First-principles data

Br8Cs6Ra (R-3) / r2SCAN+rVV10 / minimum radium–bromine bond distance d_min 3.27 angstrom / minimum cesium–bromine bond distance d_min 3.59 angstrom
Na3PaSe8Y3 (R-3m) / r2SCAN+rVV10 / minimum yttrium–selenium bond distance d_min 2.86 angstrom / minimum protactinium–selenium bond distance d_min 2.87 angstrom / minimum sodium–selenium bond distance d_min 3.00 angstrom
La3BiO4Br4 (Pmm2) / r2SCAN+rVV10 / minimum bismuth–oxygen bond distance d_min 2.26 angstrom / minimum lanthanum–oxygen bond distance d_min 2.38 angstrom / minimum lanthanum–bromine bond distance d_min 3.22 angstrom
Au3Ga2In (P21/m) / r2SCAN meta-GGA / minimum gold–gallium bond distance d_min 2.61 angstrom / minimum gold–indium bond distance d_min 2.83 angstrom
Ra3S6Sc2 (I4/mmm) / r2SCAN+rVV10 / minimum scandium–sulfur bond distance d_min 2.40 angstrom / minimum radium–sulfur bond distance d_min 3.23 angstrom
Ca11Ga7 (Fm-3m) / r2SCAN meta-GGA / nearest-neighbour spacing d(Ga–Ga) 2.66 angstrom / minimum calcium–gallium bond distance d_min 3.11 angstrom / nearest-neighbour spacing d(Ca–Ca) 3.60 angstrom
F6PbU (Fm-3m) / r2SCAN+U / minimum uranium–fluorine bond distance d_min 2.19 angstrom / minimum lead–fluorine bond distance d_min 2.45 angstrom
CuLa3Pd3 (C2/m) / r2SCAN meta-GGA / minimum palladium–copper bond distance d_min 2.51 angstrom / nearest-neighbour spacing d(Pd–Pd) 2.71 angstrom / minimum lanthanum–copper bond distance d_min 3.04 angstrom / minimum lanthanum–palladium bond distance d_min 3.07 angstrom
ordered Rb1.5Li0.5CeS3 (C2/m) / r2SCAN+rVV10 / minimum cerium–sulfur bond distance d_min 2.74 angstrom / minimum lithium–sulfur bond distance d_min 2.82 angstrom / minimum rubidium–sulfur bond distance d_min 3.26 angstrom
Ca4SnAs (P4/mmm) / r2SCAN meta-GGA / minimum calcium–arsenic bond distance d_min 3.10 angstrom / minimum calcium–tin bond distance d_min 3.18 angstrom
Cu8O7 (I-4m2) / r2SCAN+U / minimum copper–oxygen bond distance d_min 1.87 angstrom
CuZnRhF6 (P42nm) / r2SCAN meta-GGA / minimum rhodium–fluorine bond distance d_min 2.02 angstrom / minimum zinc–fluorine bond distance d_min 2.02 angstrom / minimum copper–fluorine bond distance d_min 2.07 angstrom
BaGa4Rh (Pmma) / r2SCAN meta-GGA / minimum rhodium–gallium bond distance d_min 2.36 angstrom / minimum barium–gallium bond distance d_min 3.34 angstrom
HfV2H4 (I41/a) / r2SCAN meta-GGA / minimum vanadium–hydrogen bond distance d_min 1.79 angstrom / minimum hafnium–hydrogen bond distance d_min 2.02 angstrom
Au3CsGa2 (Pnma) / r2SCAN meta-GGA / minimum gold–gallium bond distance d_min 2.59 angstrom / minimum cesium–gold bond distance d_min 3.53 angstrom
C2H6NI2 (P-1) / r2SCAN+rVV10 / minimum hydrogen–nitrogen bond distance d_min 1.03 angstrom / minimum carbon–hydrogen bond distance d_min 1.09 angstrom / minimum hydrogen–iodine bond distance d_min 2.61 angstrom / nearest-neighbour spacing d(I–I) 2.82 angstrom
MnNa2Te6Zr2 (C2/m) / r2SCAN+rVV10 / minimum manganese–tellurium bond distance d_min 2.91 angstrom / minimum zirconium–tellurium bond distance d_min 2.91 angstrom / minimum sodium–tellurium bond distance d_min 3.16 angstrom
Tl-2234 (Ba2Ca3Cu4O12Tl2) / r2SCAN+U / minimum copper–oxygen bond distance d_min 1.93 angstrom / minimum thallium–oxygen bond distance d_min 1.98 angstrom / minimum calcium–oxygen bond distance d_min 2.47 angstrom / minimum barium–oxygen bond distance d_min 2.72 angstrom
Ba2SrNp3N8 (R3m) / r2SCAN meta-GGA / minimum neptunium–nitrogen bond distance d_min 2.14 angstrom / minimum strontium–nitrogen bond distance d_min 2.46 angstrom / minimum barium–nitrogen bond distance d_min 2.62 angstrom
HfNTe (Pmmn) / r2SCAN+rVV10 / minimum hafnium–nitrogen bond distance d_min 2.09 angstrom / minimum hafnium–tellurium bond distance d_min 3.01 angstrom
B4CaRh4 (P42/n) / r2SCAN meta-GGA / nearest-neighbour spacing d(B–B) 1.84 angstrom / minimum rhodium–boron bond distance d_min 2.11 angstrom / minimum calcium–boron bond distance d_min 2.95 angstrom
Ag2Br6InRb (R3) / r2SCAN+rVV10 / minimum indium–bromine bond distance d_min 2.69 angstrom / minimum silver–bromine bond distance d_min 2.83 angstrom / minimum rubidium–bromine bond distance d_min 3.26 angstrom
LuO4U (R-3m) / r2SCAN+U / minimum uranium–oxygen bond distance d_min 2.13 angstrom / minimum lutetium–oxygen bond distance d_min 2.29 angstrom
C19H15ClN4O (Cc) / r2SCAN+rVV10 / minimum hydrogen–nitrogen bond distance d_min 1.01 angstrom / minimum carbon–hydrogen bond distance d_min 1.08 angstrom / minimum carbon–oxygen bond distance d_min 1.25 angstrom / minimum carbon–nitrogen bond distance d_min 1.30 angstrom / nearest-neighbour spacing d(C–C) 1.37 angstrom / minimum carbon–chlorine bond distance d_min 1.74 angstrom
Br6RbSnV (P312) / r2SCAN+U+rVV10 / minimum vanadium–bromine bond distance d_min 2.61 angstrom / minimum tin–bromine bond distance d_min 2.81 angstrom / minimum rubidium–bromine bond distance d_min 3.36 angstrom
AlNiZnZr (F-43m) / r2SCAN meta-GGA / minimum nickel–aluminum bond distance d_min 2.69 angstrom / minimum zirconium–nickel bond distance d_min 2.69 angstrom / minimum zirconium–zinc bond distance d_min 2.69 angstrom
Pu4PCl5 (C2/m) / r2SCAN+rVV10 / minimum plutonium–phosphorus bond distance d_min 2.74 angstrom / minimum plutonium–chlorine bond distance d_min 2.77 angstrom
Ag2DyO4Tb (P-3m1) / r2SCAN meta-GGA / minimum silver–oxygen bond distance d_min 2.06 angstrom / minimum dysprosium–oxygen bond distance d_min 2.28 angstrom / minimum terbium–oxygen bond distance d_min 2.29 angstrom
SrCaMg4Pt2 (Amm2) / r2SCAN meta-GGA / minimum magnesium–platinum bond distance d_min 2.72 angstrom / minimum strontium–platinum bond distance d_min 3.11 angstrom / minimum calcium–platinum bond distance d_min 3.13 angstrom
Rh4Ti (I4/m) / r2SCAN meta-GGA / minimum titanium–rhodium bond distance d_min 2.66 angstrom
RuSb2Zr6 (P-62m) / r2SCAN meta-GGA / minimum zirconium–ruthenium bond distance d_min 2.66 angstrom / minimum zirconium–antimony bond distance d_min 3.01 angstrom
AcCs2Np3O12 (C2/m) / r2SCAN meta-GGA / minimum neptunium–oxygen bond distance d_min 1.86 angstrom / minimum actinium–oxygen bond distance d_min 2.46 angstrom / minimum cesium–oxygen bond distance d_min 3.17 angstrom